1. BaPt₃Ga₄ (P4/mmm): r2SCAN meta-GGA ε′(633 nm) -7.6, imaginary permittivity ε″ at 633 nm 15
2. LaPtGa2Si (I4mm): r2SCAN meta-GGA ε′(633 nm) 1.1, imaginary permittivity ε″ at 633 nm 23
3. Ba2Pt4ZnSb3 (P-4m2): r2SCAN meta-GGA ε′(633 nm) 0.78, imaginary permittivity ε″ at 633 nm 17
4. La₆GeP₂Se₃ (C2/m): r²SCAN+rVV10 ε′(633 nm) 4.7, imaginary permittivity ε″ at 633 nm 4.2
5. IrGa₃ (Imm2): r2SCAN meta-GGA ε′(633 nm) 15, imaginary permittivity ε″ at 633 nm 23
6. Ca₃Pt₃Al₈ (C2/m): r2SCAN meta-GGA ε′(633 nm) -3.9, imaginary permittivity ε″ at 633 nm 22
7. NiZn (C2/m): r2SCAN meta-GGA ε′(633 nm) -4.9, imaginary permittivity ε″ at 633 nm 15
8. ZrTe₃ (P2₁/m): r²SCAN+rVV10 ε′(633 nm) 4.3, imaginary permittivity ε″ at 633 nm 8.3
9. Sc₂CSe (P6₃/mmc): r2SCAN meta-GGA ε′(633 nm) 13, imaginary permittivity ε″ at 633 nm 11
10. Ge₂SbTe₄ (C2/m): r²SCAN+rVV10 ε′(633 nm) 11, imaginary permittivity ε″ at 633 nm 30
11. Ba₂Ir₃ (Cmce): r2SCAN meta-GGA ε′(633 nm) 0.60, imaginary permittivity ε″ at 633 nm 16
12. Y8PtTe4S3 (R-3m): r²SCAN+rVV10 ε′(633 nm) 0.28, imaginary permittivity ε″ at 633 nm 8.3
13. SrZn₄ (Cmcm): r2SCAN meta-GGA ε′(633 nm) -13, imaginary permittivity ε″ at 633 nm 15
14. CaIn₅O₈ (F-43m): r2SCAN meta-GGA ε′(633 nm) 0.96, imaginary permittivity ε″ at 633 nm 1.2
15. LaMg₂InGe (I4mm): r2SCAN meta-GGA ε′(633 nm) 0.26, imaginary permittivity ε″ at 633 nm 19
16. CaZrAs₂ (R3m): r2SCAN meta-GGA ε′(633 nm) 0.81, imaginary permittivity ε″ at 633 nm 8.0